- pristine (100) surface of TiN, reaction Ru(cymene)(chd) → Ru(cymene)* + chd* (Ru(cymene)(chd) = (1,3-cyclohexadiene)(p-cymene)ruthenium) at a full inhibitor layer of butanethiol (bound by BuSH → C4H9S* + ½ H2; 5.6 per nm²), 1.78 nm² surface unit cell, gas-phase pressure of 10 Pa: transition-state theory on optB88-vdW//r2SCAN+rVV10 (remark: not checked against measurements; a structure isn't fully relaxed; a surface atom is drawn up, over an unknown barrier; from a constrained structure, not a true saddle; its electronic state is in doubt; the inhibitors move aside, over an unknown barrier; the reference layer relaxed to a lower form; the top may be a constrained point on the way into the layer; with estimated vibrations) log10 of the surface reaction rate constant relative to the adsorbed state, k in s⁻¹, T = 250 °C -73.3
- amorphous HfO2 with 6.7 OH per nm², reaction O-H* + Hf(NMe2)4 → O-Hf(NMe2)3* + HNMe2 (Hf(NMe2)4 = tetrakis(dimethylamido)hafnium) at a full inhibitor layer of pinacolborane (bound by HBpin + H* → BC6H12O2* + H2; 3.3 per nm²), 1.19 nm² cell, gas at 10 Pa: transition-state theory on optB88-vdW//r2SCAN+rVV10 (remark: not checked against measurements; from a constrained structure, not a true saddle; one patch of a glass that a learned potential made; the final products' energy is unknown; with estimated vibrations) base-10 logarithm of the per-site net rate in s⁻¹ at 150 °C, assuming no competing reactions -75.2, base-10 logarithm of the per-site net rate in s⁻¹ at 250 °C, assuming no competing reactions -61.8, base-10 logarithm of the per-site net rate in s⁻¹ at 350 °C, assuming no competing reactions -52.7